First-principles data

Ni (nickel), substitutional Nb (Nb_Ni), site fraction 1/27
functional: hybrid DFT (HSE06)
remark: doubtful: it includes the strain energy of another functional's geometry
energy of substitution: -1.81 eV

MgO₂ (magnesium dioxide) in Pa-3, substitutional Bi on the Mg site (Bi_Mg), site fraction 1/16
functional: r2SCAN+rVV10
remark: doubtful: it includes the strain energy of another functional's geometry
energy of substitution: 5.37 eV

scandium palladium arsenide Sc₅Pd₂As in Fmmm
functional: hybrid DFT (HSE06)
mean density of states in a window of roughly ±0.4 eV centred on EF: 0.539 states/eV per atom

lead telluride PbTe₃ in P4/nmm
functional: DFT (r2SCAN)
mean density of states in a window of roughly ±0.2 eV centred on EF: 0.467 states/eV per atom

Ru₂YBP in Cmcm
functional: DFT (r2SCAN)
mass density: 7.379 g/cm^3
average nearest-neighbor distance ⟨dNN⟩: 2.170 Å
cell length a: 3.863 Å
unit cell dimension b: 10.98 Å
c: 7.063 Å
average bond length from B to its 2 closest atoms: 1.919 Å

SrLaAg10 in Pmmm, neutral La interstitial, 24-atom cell
functional: WC
mean density of states in a window of roughly ±0.4 eV centred on EF: 0.551 states/eV per atom

titanium platinum nickel silicide Ti₆PtNiSi₈ in Pm, neutral vacant Ti site (Va_Ti) (site 3 of 6), 32-atom supercell, referenced to the pure elements
functional: DFT (r2SCAN)
remark: doubtful: it includes the strain energy of another functional's geometry
formation energy: 2.12 eV

Pt-Ni compound Pt₇Ni₅ in P2/m, neutral vacant Pt site (Va_Pt) (next to 7 Ni and 5 Pt), supercell of 24 atoms, under platinum-rich conditions
functional: hybrid DFT (HSE06)
remark: doubtful: it includes the strain energy of another functional's geometry
formation energy: 1.63 eV

rubidium silver tantalum sulfide Rb₂AgTaS₄ in Fddd, (0 1 0) surface plane, film thickness 16.9 Å
functional: TM
remark: doubtful: it includes the strain energy of another functional's geometry
surface formation energy: 0.25 J m-2

Sr-Pt-Zn compound SrPtZn in P-6m2, (11-20) surface plane, film thickness 10.8 Å
functional: hybrid DFT (HSE06)
calculated energy band gap: 0.00 eV

SnGe2Si4 in R3m, neutral Si vacancy (site 5 of 8), 42-atom cell, from the pure elements
functional: hybrid DFT (HSE06)
remark: doubtful: it includes the strain energy of another functional's geometry
formation energy: 1.89 eV

AlGa₅As₂Sb₄ in Pm
functional: SG4
enthalpy of formation: -0.12 eV per atom

Ir₄WMo₃Zr₄Hf₄ in P-43m
functional: hybrid DFT (HSE06)
cell volume per atom: 17.6 Å³ per atom

cobalt platinum palladium silicide Co₂PtPdSi₂ in P4mm, neutral vacant Si site (Va_Si) (next to 4 Co, 1 Pd and 4 Pt), 24-atom supercell
functional: PBEsol+SOC
mean density of states in a window of roughly ±0.4 eV centred on EF: 0.875 states/eV per atom
total spin magnetic moment of the cell: 5.153 μB
highest spin moment of any atom: 1.192 μB
maximum absolute site-resolved orbital moment m_orb: 0.048 μB

gold bismuth arsenide AuBi₂As in R3m, substitutional Sn on the Bi site (Sn_Bi) (site 1 of 2), dopant: Sn, 7.14%
functional: HSE03
mean density of states in a window of roughly ±0.4 eV centred on EF: 0.399 states/eV per atom

cesium barium tin telluride Cs₂BaSn₂Te₄ in C2/m, neutral vacant Sn site (Va_Sn), 27-atom supercell, referenced to the pure elements
functional: hybrid DFT (HSE06)
remark: doubtful: it includes the strain energy of another functional's geometry
formation energy: 1.88 eV

zirconium nickel gallium antimonide Zr₂Ni₂GaSb in I-42d
functional: DFT-PBEsol
bulk modulus: 139 GPa

Mn3FeSi4 in R3
functional: hybrid DFT (HSE06)
mean density of states in a window of roughly ±0.4 eV centred on EF: 0.280 states/eV per atom
spin polarization near EF: -14.73 %
highest spin moment of any atom: 2.811 μB

Au-Sn-Bi compound AuSnBi in F-43m, neutral Bi on the Au site (Bi_Au), 24-atom supercell, referenced to the pure elements
functional: DFT-PBEsol
remark: doubtful
formation energy: 1.14 eV

sodium lanthanum ruthenium oxide NaLa₂RuO₆ in P2₁/c, substitutional Re on the Ru site (Re_Ru), site fraction 1/4
functional: hybrid DFT (HSE06)
remark: not the ground state
energy of substitution: -1.91 eV

La2YRhPd2Sn3 in Amm2, (010) surface, 6.5 Å film
functional: BEEF-vdW
electron work function: 2.91 eV

Sb₄Te₃ in R-3m, substitutional Pd on the Sb site (Pd_Sb) (6-fold site), site fraction 1/16
functional: rev-vdW-DF2
remark: doubtful: it includes the strain energy of another functional's geometry
energy of substitution: -0.08 eV

Co2NiB in C2, Fe substituting for Ni, 1 in 8
functional: DFT (r2SCAN)
mean density of states in a window of roughly ±0.4 eV centred on EF: 0.678 states/eV per atom
spin polarization near EF: -49.32 %
total spin magnetic moment of the cell: 29.14 μB
highest spin moment of any atom: 2.782 μB

cadmium zinc mercury selenide CdZn₂HgSe₄ in I-4
functional: DFT (LDA)
bulk modulus: 66 GPa